crystal & system & functional & remark & result \\
\hline
HF on α-cristobalite SiO$_{2}$ (101) with 4.9 CH$_{3}$ groups bonded to Si per square nanometre & coverage 0.61 per nm², intact & RPA+rSE@PBEsol//r2SCAN+rVV10 & not checked against measurements & ΔE$_{ads}$ (negative means binding) -0.42 eV \\
ZnMe2 adsorbed on Ru(0001), with a quarter layer of O in hcp hollows (2×2) & coverage 0.99 per nm², intact & vdW-DF2 & not checked against measurements; at best metastable, as a reacted form is lower in r2SCAN+rVV10 & ΔE$_{ads}$ (negative means binding) -0.50 eV \\
Si(100)-(2×1) with one F on each dimer atom and adsorbed NH$_{3}$ & coverage 0.85 per nm², intact & rev-vdW-DF2//r2SCAN+rVV10 & not checked against measurements & ΔE$_{ads}$ (negative means binding) -0.52 eV \\
tBuNH2 adsorbed on amorphous Al2O3 with 7.2 OH per nm² & coverage 0.90 per nm², intact & r2SCAN+rVV10 & not checked against measurements; one small patch, and a learned potential made the glass; the surface is metastable, as it has a lower form & ΔE$_{ads}$ (negative means binding) -1.47 eV \\
CO/a-HfO$_{2}$ with 6.7 surface OH groups per nm² & coverage 0.84 per nm², intact & RPA+rSE@PBEsol//r2SCAN+rVV10 & not checked against measurements; probably bound too strongly, as single excitations are large; one small patch, and a learned potential made the glass & ΔE$_{ads}$ (negative means binding) -0.47 eV \\
C$_{6}$H$_{6}$ adsorbed on Mo(110) with a precoverage of 4.5 CN nm⁻² & 1.12 nm² cell & r2SCAN+rVV10//rev-vdW-DF2 & the same calculation in rev-vdW-DF2 missed its lab check on clean surfaces; the layer rearranges into a higher form than its reference, and a lower one may exist & binding energy to the surface (negative if bound) -2.11 eV; shift in adsorption energy vs. the clean surface (positive if weaker) 0.69 eV \\